Computed values

Calculations on oxygen vacancy near the Al2O3/Al0.25Ga0.75N(0001) interface (Al2O3/Al0.25Ga0.75N interface #1 (Ga-polar, (0001)), 3.0 Å on the amorphous Al2O3 side, bonded to 4 Al) with TASK (remark: one site in one model; the same calculation in HSE06 missed its lab check) yield a (+1/0) charge transition level above the VBM of Al0.25Ga0.75N of 3.04 eV.